Calculated properties

At the DFT (LDA) level, GaSbI (P-3m1) (remark: doubtful: it includes the strain energy of another functional's geometry) shows an E_f of -0.17 eV/atom.

According to rSCAN, MoNbS2Se2 (P-6m2, no. 187) (remark: doubtful: it includes the strain energy of another functional's geometry) has an E_f of -0.92 eV/atom.

At the DFT (PBE) level, InAl3SbAs3 (R3m) shows an E_f of -0.31 eV/atom.

At the SevenNet-0 (machine-learned potential) level, ordered Sn0.25Ge0.75S (Cmmm, no. 65) shows an E_f of -0.20 eV/atom.

At the DFT (PBE) level, PbSnS2 (lead tin sulfide) (R-3m, no. 166) shows an E_f of -0.48 eV/atom.

According to MACE-MPA-0 (machine-learned potential), Ca3Zn4As4 (calcium zinc arsenide) (Immm, no. 71) has an E_f of -0.60 eV/atom.

At the DFT (PBEsol) level, HfZr5N6 (hafnium zirconium nitride) (P-6m2, no. 187) shows an E_f of -1.91 eV/atom.

At the WC level, Si4GeC3 (P-43m, no. 215) (remark: doubtful: it includes the strain energy of another functional's geometry) shows an E_f of 0.20 eV/atom.

At the PET-OMat-S+D3(BJ) (machine-learned potential) level, ZrSi5N8 (I-4, no. 82) shows an E_f of -1.14 eV/atom.

According to r2SCAN+rVV10, InGaNAs (Pmm2, no. 25) (remark: doubtful: it includes the strain energy of another functional's geometry) has an E_f of -0.12 eV/atom.

According to DFT (LDA), ordered Ga0.5Al0.5N (R3m, no. 160) has an E_f of -1.26 eV/atom.

According to DFT (r2SCAN), PtPb3Se2Te2 (Pm, no. 6) has an E_f of -0.42 eV/atom.

According to PET-OMAD-S (machine-learned potential), Sb2AlAs3 (P3m1) has an E_f of 0.04 eV/atom.

According to DFT (PBE), Ge3Si3N8 (R-3m) has an E_f of -0.38 eV/atom.

According to revTPSS, HfTa2NbSi4 (Pmm2) (remark: doubtful: it includes the strain energy of another functional's geometry) has an E_f of -0.42 eV/atom.

At the DFT (PBE) level, PbZn4Se5 (lead zinc selenide) (I4/mmm, no. 139) shows an E_f of -0.35 eV/atom.

According to PBE+U, Sr4NdMn5O15 (strontium neodymium manganese oxide) (C2/m, no. 12) has an E_f of -2.57 eV/atom.

At the PET-MAD-S 1.6 (machine-learned potential) level, cubic perovskite CsSrF3 shows an E_f of -3.71 eV/atom.

At the vdW-DF-cx level, Ni3Zn3Sn2 intermetallic (Pmm2, no. 25) shows an E_f of -0.05 eV/atom.

According to DFT (LDA), ordered Na0.25K0.75H (Pmmm, no. 47) has an E_f of -0.37 eV/atom.

According to DFT (PBE), Y2Ga2AlN5 (yttrium gallium aluminum nitride) (I-4m2, no. 119) has an E_f of -0.92 eV/atom.

At the DFT (r2SCAN) level, B2 LaMg (Pm-3m) shows an E_f of -0.13 eV/atom. Measurements on it find a formation enthalpy of -17.991 kJ/mol (298 K).

At the DFT (PBEsol) level, Hg3Zn5O8 (Pm) (remark: doubtful: it includes the strain energy of another functional's geometry) shows an E_f of -0.98 eV/atom.

At the PBE+U level, CsLi7Fe2O6 (C2/m) shows an E_f of -1.87 eV/atom.